Computed values

| Compound | System | Method | Remark | Result |
|---|---|---|---|---|
| AlN (0001) face with adsorbed fluorine (F/top-layer Al atomic ratio = 0.75) | surface Al atom (bonded to 3 N and F; 1.8 Å below the adsorbate-free surface's top heavy atom) beside intact adsorbed InMe3, surface coverage 1.00 nm⁻² | r2SCAN on r2SCAN+rVV10 geometries | the slab has an unscreened polarization field; partly dissociated, with a bond stretched by over 18%; at best metastable, as a reacted form is lower; a bond of the surface opens | net Bader charge of the aluminum atom in the ground state 2.43 e; QTAIM charge of Al in the presence of the core hole, including the hole's charge 2.68 e |
| clean Ir(111) | Al atom (in C4H10AlO; bonded to O and C, and to 2 Ir of the surface) of the adsorbed product of the step AlMe2(OiPr) → AlMe(OiPr)* + Me*, surface coverage 0.98 nm⁻² | r2SCAN on r2SCAN+rVV10 geometries | the product may have lower forms | net Bader charge of the aluminum atom in the ground state 2.21 e; QTAIM charge of Al in the presence of the core hole, including the hole's charge 1.74 e; screening electrons gained by the adsorbate with the core hole (Bader count, which overstates charge transfer) 1.31 |
| AlAs | complex of substitutional C on the As site and interstitial H, charge -2, atom: Al with 1 H at 1.79 Å, 1 C at 2.02 Å, 3 As at 2.53 to 2.74 Å and 1 Al at 2.79 Å, 1.8 Å from the defect | r²SCAN | - | net Bader charge on Al in the ground state 2.11 e; change in Al Bader charge relative to the perfect crystal 0.12 e |
| hydroxylated hexagonal La2O3(0001), with 10.0 OH per nm² | Al atom (in AlClHO; bonded to O and Cl, and to 2 O of the surface) of the adsorbed product of the step O-AlMeCl* + H2O → O-AlCl(OH)* + CH4 (earlier: AlMe2Cl monomer binds at O-H and loses Me as CH4), coverage 0.83 per nm² | r2SCAN on r2SCAN+rVV10 geometries | one of several forms of this termination; the surface is metastable, as it has a lower form; the product may have lower forms | net Bader charge of the aluminum atom in the ground state 2.45 e |
| corundum (Al2O3) | complex of substitutional Ca on the Al site and interstitial Cu, charge state 0 | r²SCAN | - | net atomic charge from Bader analysis for one Al atom 0.3 Å from the center of the defect 2.48 e; 3-atom average of the O net atomic charge (Bader) at 1.7 Å from the defect center -1.65 e; 3-atom average of the O net atomic charge (Bader) at 2.3 Å from the defect center -1.62 e; 3-atom average of the O net atomic charge (Bader) at 3.5 Å from the defect center -1.62 e; 3-atom average of the O net atomic charge (Bader) at 4.1 Å from the defect center -1.65 e; net atomic charge from Bader analysis for one Al atom 4.7 Å from the center of the defect 2.51 e |
| bare β-Si3N4(0001) | Al atom (in C4H10AlO; bonded to O and C, and to 3 N of the surface) of the adsorbed product of the step AlMe2(OiPr) → AlMe(OiPr)* + Me*, coverage 0.67 per nm² | r2SCAN on r2SCAN+rVV10 geometries | the surface is metastable, as it has a lower form; the product may have lower forms | net Bader charge of the aluminum atom in the ground state 2.39 e; QTAIM charge of Al in the presence of the core hole, including the hole's charge 2.50 e; screening electrons gained by the adsorbate with the core hole (Bader count, which overstates charge transfer) 0.50 |
| bare Al(111) | Al atom (in CH3Al; bonded to C, and to 3 Al of the surface) of the adsorbed product of the step AlMe2* → AlMe* + Me* (earlier: AlMe3 monomer dissociates at its bond to Me), coverage 0.91 per nm² | r2SCAN on r2SCAN+rVV10 geometries | the product may have lower forms | net Bader charge of the aluminum atom in the ground state 0.88 e; QTAIM charge of Al in the presence of the core hole, including the hole's charge -0.52 e; screening electrons gained by the adsorbate with the core hole (Bader count, which overstates charge transfer) 2.23 |
| hexagonal BN | complex of substitutional Al on the B site and substitutional C on the N site, at the measured lattice, charge +1, atom: Al with 3 N at 1.78 to 1.98 Å and 1 C at 1.91 Å, part of the defect | r²SCAN | - | net Bader charge on Al in the ground state 2.37 e |
| TiN(111) with NH adsorbed at 100% of the lattice positions that the next N atoms would occupy | Al atom (bonded to O and 2 C, and to N of the surface) of intact adsorbed AlMe2(OiPr), surface coverage 1.08 nm⁻² | r2SCAN on r2SCAN+rVV10 geometries | an idealized termination; the hole is probably overscreened in this small cell | QTAIM charge of Al in the presence of the core hole, including the hole's charge 2.55 e; screening electrons gained by the adsorbate with the core hole (Bader count, which overstates charge transfer) 0.37 |
| clean Mo(110) | Al atom (in CH3Al; bonded to C, and to 4 Mo of the surface) of reacted AlMeCl2 (split into CH3Al (on Mo) and 2 × Cl (on Mo)), surface coverage 0.89 nm⁻² | r2SCAN on r2SCAN+rVV10 geometries | other products may be lower | net Bader charge of the aluminum atom in the ground state 1.35 e; QTAIM charge of Al in the presence of the core hole, including the hole's charge 0.28 e; screening electrons gained by the adsorbate with the core hole (Bader count, which overstates charge transfer) 1.89 |